* LaPd4P2 (space group No. 136), neutral Pd_{i} center, 28-atom supercell, elemental reference states: optB88-vdW (remark: doubtful: it includes the strain energy of another functional's geometry) defect formation enthalpy ΔH_f 2.93 eV
* Y3SeS2 (space group No. 164), neutral N_{i} center, 24-atom supercell, elemental reference states: DFT (PBEsol) defect formation enthalpy ΔH_f -0.42 eV
* InCoSb (space group No. 216), neutral In_{Co} center, 24-atom supercell, elemental reference states: HSE06 hybrid DFT (remark: doubtful: it includes the strain energy of another functional's geometry) defect formation enthalpy ΔH_f 0.59 eV
* In2GaAlAs4 (space group No. 121), neutral In_{i} center, 40-atom supercell, elemental reference states: DFT (PBEsol) (remark: doubtful) defect formation enthalpy ΔH_f 2.11 eV
* Y3Zn11 (space group No. 12), neutral O_{i} center, Y-rich case, periodic cell with 28 atoms: r2SCAN meta-GGA defect formation enthalpy ΔH_f -3.40 eV
* In3GaAl3P7 (space group No. 8), neutral Va_{P} center (site 7 of 7), 42-atom supercell, elemental reference states: SevenNet-0 (machine-learned potential) (remark: doubtful) defect formation enthalpy ΔH_f 1.25 eV
* Ba3ScTi2O9 (space group No. 164), neutral Va_{O} center (next to 1 Sc and 1 Ti), 30-atom supercell, elemental reference states: vdW-DF-C09 (remark: doubtful: it includes the strain energy of another functional's geometry) defect formation enthalpy ΔH_f 1.35 eV
* WIrRh2 (space group No. 38), neutral Rh_{W} center (site 1 of 2), 32-atom supercell, elemental reference states: r2SCAN meta-GGA defect formation enthalpy ΔH_f 1.55 eV
* Cd5HgSe5Te (space group Cm), neutral Se vacancy (site 3 of 5), 36-atom cell, from the pure elements: DFT-LDA (remark: doubtful: it includes the strain energy of another functional's geometry) defect formation enthalpy ΔH_f 2.37 eV
* Ga7AlAs2Sb6 (space group No. 8), neutral Va_{As} center (next to 4 Ga), 32-atom supercell, elemental reference states: r²SCAN+D4 defect formation enthalpy ΔH_f 3.25 eV
* Ti4V2C3N3 (space group P4mm), neutral Ti vacancy (site 2 of 4), 48-atom cell, from the pure elements: r2SCAN meta-GGA defect formation enthalpy ΔH_f 6.36 eV
* In2Al2PSb3 (space group No. 6), neutral Al_{P} center, 32-atom supercell, elemental reference states: DFT (PBEsol) (remark: doubtful) defect formation enthalpy ΔH_f 1.76 eV
* Ni8Sb (space group No. 139), neutral Va_{Ni} center (next to 11 Ni and 1 Sb), Ni-rich case, periodic cell with 27 atoms: HSE06 hybrid DFT (remark: doubtful: it includes the strain energy of another functional's geometry) defect formation enthalpy ΔH_f 0.55 eV
* RuCuZn2 (space group P4/mmm), neutral Cu vacancy, 32-atom cell, from the pure elements: vdW-DF-cx (remark: doubtful: it includes the strain energy of another functional's geometry) defect formation enthalpy ΔH_f 1.30 eV
* KNaTeBr6 (space group No. 149), neutral Na_{i} center, 27-atom supercell, elemental reference states: BLYP (remark: doubtful: it includes the strain energy of another functional's geometry) defect formation enthalpy ΔH_f -1.59 eV
* YZnAsO (space group No. 166), neutral Va_{As} center, 32-atom supercell, elemental reference states: DFT (PBEsol) (remark: doubtful) defect formation enthalpy ΔH_f 2.28 eV
* Sc4RuAg (space group No. 123), neutral Ag_{Sc} center (next to 4 Ag and 9 Sc), 24-atom supercell, elemental reference states: r2SCAN meta-GGA defect formation enthalpy ΔH_f -0.04 eV
* ScAgH4Cr2O10 (space group No. 2), neutral H_{i} center, 36-atom supercell, elemental reference states: AM05 (remark: doubtful: it includes the strain energy of another functional's geometry) defect formation enthalpy ΔH_f -0.15 eV
* Hf3N2O3 (space group No. 36), neutral N_{i} center, 32-atom supercell, elemental reference states: HSE06 hybrid DFT defect formation enthalpy ΔH_f 1.80 eV
* NiAg3In6 (space group No. 156), neutral Va_{In} center (next to 2 Ag, 6 In and 3 Ni), 30-atom supercell, elemental reference states: DFT (PBEsol) (remark: doubtful) defect formation enthalpy ΔH_f 0.05 eV
* GdMnGe2O7 (space group No. 67), neutral Ar_{i} center, 44-atom supercell, elemental reference states: r2SCAN meta-GGA (remark: doubtful: it includes the strain energy of another functional's geometry) defect formation enthalpy ΔH_f 5.79 eV
* In2TeS4 (space group No. 87), neutral Va_{Te} center, 28-atom supercell, elemental reference states: r2SCAN meta-GGA defect formation enthalpy ΔH_f 2.29 eV
* Zn2HfO4 (space group No. 74), neutral Va_{Hf} center, 28-atom supercell, elemental reference states: DFT (PBEsol) defect formation enthalpy ΔH_f 15.03 eV
* Y5Co2Pt (space group No. 69), neutral Va_{Pt} center, 32-atom supercell, elemental reference states: SevenNet-0 (machine-learned potential) defect formation enthalpy ΔH_f 3.01 eV